Computed values

Within ωB97X-D3(BJ), the transition state of the gas-phase oxidative addition Rh(C2H4)2(acac) + H2O → RhH(C2H4)2(acac)(OH) (singlet path; acac: acetylacetonate) is found to have a d(O–H) of the breaking bond of 1.42 Å, a Mayer bond order for the O-H bond being cleaved of 0.29, a d(Rh–O) of the forming bond of 2.04 Å, a MBO of the forming Rh–O bond of 0.63, a d(Rh–H) of the forming bond of 1.73 Å and a MBO of the forming Rh–H bond of 0.28.
Within ωB97X-D3(BJ), the transition state of the gas-phase protolysis Ir(EtCp)(cod) + CH3OH → Ir(CH3O)(cod) + EtCpH (singlet path; EtCpH: 1-ethylcyclopentadiene, cod: 1,5-cyclooctadiene) is found to have a d(H–C) of the forming bond of 1.27 Å and a MBO of the forming H–C bond of 0.61.
Within r²SCAN, interstitial B in monoclinic ZrO2 (P21/c) is found to have a Bader charge on B for defect charge state q = +3 of 2.39 e, a Bader charge on B for defect charge state q = +1 of 1.17 e and a Bader charge on B for defect charge state q = -1 of 0.45 e.
Cr(CO)6 on (2×1) Si0.5Ge0.5(100) with the dimer dangling bonds saturated by hydrogen, one H per dimer atom (coverage 0.82 × 10¹⁴ cm⁻², molecular state) was studied in r2SCAN+rVV10 (remark: one random arrangement of the alloy), where its min. nonbonded d(C···H), C in adsorbate, H in surface equals 2.76 Å.
LiPtGa2 (Fm-3m, no. 225) (at the r2SCAN equilibrium geometry) was studied in HSE06, where its ρ₀λ figure of merit in the constant-mean-free-path approximation equals 10.9 ×10⁻¹⁶ Ω m².
wurtzite-type AlN with indium substituted on 16.7% of the cation sites ((0001) film, equibiaxial strain +2%, one SQS realization, cell contents Al40In8N48) was studied in GGA-PBEsol (remark: not checked against measurements), where its open-circuit LA velocity along c, vL^D equals 8.93 km/s.
Within r²SCAN, a vacancy–tin defect pair (V(N)–Sn(Ga)) in wurtzite gallium nitride (P6_3mc, no. 186) (net spin moment: 0 μB for charge +2, 1 μB for charge +1) (remark: such barriers missed their lab check, and real ones can be far lower) is found to have an Eb,p (classical, CC diagram, q = +1 before capture) of 0.54 eV.
A surface Zn atom (bonded to 3 O, and to C of the adsorbate; 1.0 Å below the adsorbate-free surface's top heavy atom) beside intact adsorbed AlEt3 on InGaZnO4 (amorphous, bare surface) (adsorbate coverage of 0.86 per nm²) was studied in PBEsol ΔSCF on r2SCAN+rVV10 geometries (remark: its lab check passed, but had no case like this; one small patch, and a learned potential made the glass; at best metastable, as a reacted form is lower), where its XPS chemical shift of Zn 2p3/2 from the substrate component equals 0.68 eV.
a neutral Si atom interacting with a neutral Cu atom in vacuum (lowest-lying state found, unrestricted orbitals) was studied in scalar-relativistic r2SCAN, where its net number of unpaired spins at a separation of 0.2 Å equals 1, its net number of unpaired spins at a separation of 0.25 Å equals 1, its net number of unpaired spins at a separation of 0.3 Å equals 1, its net number of unpaired spins at a separation of 0.35 Å equals 1, its net number of unpaired spins at a separation of 0.4 Å equals 1 and its net number of unpaired spins at a separation of 0.45 Å equals 1.
Within r2SCAN + Boltzmann transport, CsCl-type IrAl(110) under a thin melt-quenched SiO2 layer (layer of 38 atoms per nm², mean of 2 samples, 101 Å² surface cell) (remark: this method missed its lab check on pure metals; a learned potential made the layer; a wider cell would probably scatter more) is found to have a degree of diffuse electron scattering, 1 - p (0 when purely specular) of 0.438, a direction-averaged (ρ − ρ_bulk)·d per surface of a thick film of 19.01 μΩ cm nm, a resistivity increase due to surface scattering times film thickness, per surface, for thick films carrying current along [001] of 14.28 μΩ cm nm and a resistivity increase due to surface scattering times film thickness, per surface, for thick films carrying current along [1-10] of 23.57 μΩ cm nm.
Within PBE0-D3(BJ)/SMD//B3LYP-D4 with 12 explicit outer waters, [Ni(H2O)6]²⁺ + C4H4O5²⁻ = [Ni(C4H4O5)(H2O)5] + H2O (aqueous) (ligand, in any protonation state: L-malate) (remark: the same calculation in ωB97M-V/SMD missed its lab check; the method's mean absolute error on like measurements is 2.2 log units) is found to have a log K for binding at 25 °C of 7.7.
Within ωB97M-V/SMD//B3LYP-D4, the aqueous cleavage of the Si-O bond of Si(OSiH3)2F-OSiH3 (a cluster model of SiO2) by NH3 (3 further explicit waters, etchant at 1 mol/L, associative path) (remark: this method missed its lab check) is found to have a gas-phase electronic term ΔE‡_gas of the Gibbs energy of activation at 25 °C of 6.5 kJ mol⁻¹, a solvation contribution to the Gibbs free energy of activation (implicit solvent, 25 °C) of -14.5 kJ mol⁻¹, a zero-point correction to the Gibbs free energy barrier at 25 °C of 12.0 kJ mol⁻¹, a thermal enthalpy component of the free energy barrier at 25 °C of -13.1 kJ mol⁻¹ and an entropic barrier −TΔS‡ at 25 °C of 87.6 kJ mol⁻¹.
Within ωB97M-V//r2SCAN+rVV10, (CH3)2AlCl adsorbed on Si(100)-(2×1) with each dimer atom bonded to a single Br (coverage 0.85 × 10¹⁴ cm⁻², molecular state) (remark: not checked against measurements; at best metastable, as a reacted form is lower in r2SCAN+rVV10) is found to have an Ead with ½ E([AlMe2Cl]2) as the gas-phase reference of 0.20 eV.
Within ωB97M-V without VV10//ωB97X-D3(BJ), gaseous PdH (name: palladium monohydride) (remark: not checked against measurements) is found to have a mean static electronic polarizability ⟨α⟩ of 4.97 Å^3.
Within optB88-vdW//rev-vdW-DF2, Ir(CO) adsorbed on the Ir (211) facet (remark: the same calculation in rev-vdW-DF2 missed its lab check) is found to have an energy of formation from Ir(s), CH4(g), H2O(g) and H2(g) of 0.75 eV.
Copper substituting for indium (Cu(In)) in ZB indium phosphide (charge -2, defect conc. 1E20 cm-3, w/o free-carrier scattering) was studied in r2SCAN + T-matrix and Boltzmann transport (remark: this method missed its lab check on dopants that give free carriers; the defect's scattering is probably a little low; the change in the bonds probably reaches beyond the atoms calculated), where its average phonon-defect scattering rate at 0.5 THz due to force-constant changes only equals 0.0095 ns⁻¹, its average phonon-defect scattering rate at 1 THz due to force-constant changes only equals 0.31 ns⁻¹, its average phonon-defect scattering rate at 1.5 THz due to force-constant changes only equals 2.8 ns⁻¹, its average phonon-defect scattering rate at 2 THz due to force-constant changes only equals 20 ns⁻¹ and its average phonon-defect scattering rate at 3 THz due to force-constant changes only equals 27 ns⁻¹.
Within ωB97X-D3(BJ), the product complex of the gas-phase reaction Si(CH3)3(OCH3) + Si(OH)(NH2)3 → Si(CH3)3(OSi(NH2)3) + CH3OH (singlet; second reactant: a molecular model of a silanol on nitride; surface modeled: silicon nitride) is found to have a H–O separation for the bond created by the reaction of 0.98 Å and a MBO(H–O) for the bond formed during the reaction of 0.90.
the gas-phase ligand exchange Pt(acac)2 + AlCl3 → Pt(acac)Cl + Al(acac)Cl2 (acac: acetylacetonate) was studied in PBE0-D3(BJ)//ωB97X-D3(BJ) (remark: not checked against measurements), where its enthalpy of activation at 298 K (singlet pathway, from separated reactants) equals 17.4 kJ mol⁻¹.
Within RPBE//rev-vdW-DF2, the reaction Ti(N(CH3)2)2(CH3)Cl* → Ti(N(CH3)2)2Cl* + CH3* on Al-terminated γ-TiAl(110) (remark: this method puts whole depositions too far uphill) is found to have a reaction energy with each species adsorbed separately of -0.37 eV.
Within PBE0-D3(BJ), the gas-phase reaction ZrCl3(OSiH3) → ZrCl2(OSiH3) + Cl (remark: not checked against measurements) is found to have a BDE_298 of 482.1 kJ mol⁻¹ and an entropy of reaction at 298 K and 1 bar of 158 J/(mol K).
An N atom (bonded to 6 Ti at 2.11 to 2.16 Å; 4.2 Å into the electrode from the electrode's outer plane against the amorphous HfO2) in a stack of metal-insulator-metal stack of amorphous HfO2 and amorphous SiO2 with TiN(001) electrodes (oxygen excess of 1.7 nm⁻²) was studied in r²SCAN (remark: one small model of the interface), where its ground-state Bader charge of N equals -1.84 e.
Within r²SCAN, interstitial In in β-Si3N4 (P63/m) (in the lowest form on its migration path) (remark: not checked against measurements) is found to have a minimum eigenvalue of the elastic dipole tensor P(q = +1), electron chemical potential at the VBM (positive for a defect that expands the host) of -0.3 eV, a middle principal elastic dipole moment at charge +1, Fermi level at VBM (sign convention: positive expands the crystal) of 17.5 eV and a largest principal value of the elastic dipole tensor in charge state +1 with the Fermi level at the VBM (positive for lattice expansion) of 17.5 eV.
Within HSE06, a vacancy–hafnium defect pair (V(O)–Hf(Si)) in α-quartz silica (P3_221, no. 154) (charge -1, spin 1/2, about C1 symmetry, nucleus: Si with 3 O at 1.68 Å and 1 Hf at 2.62 Å, 2.62 Å from the atom with the most spin) (remark: a lower, rearranged state exists; the isotropic part lacks core polarization) is found to have an isotropic ²⁹Si hyperfine parameter A_iso of 74.8 MHz and a b(²⁹Si) (A∥ = a + 2b) of -9.68 MHz.
Within r2SCAN-D4//ωB97X-D3(BJ), the RuO2⁺ + OH + 2e⁻ channel in electron ionization of gas-phase RuO2(OH) (remark: not checked against measurements) is found to have a thermochemical onset at 0 K of 13.33 eV.